the gas-phase reaction NCl3 → NCl2 + Cl | PBE0-D3(BJ) | N-Cl distance to the leaving ligand in the reactant: 1.745 Å | total Wiberg-Mayer bond order to the leaving ligand: 0.98 | relaxed force constant of the bond that breaks: 237 N/m | Bader charge on the leaving ligand in the reactant: 0.09 e | electronic dissociation energy to unrelaxed fragments: 150 kJ/mol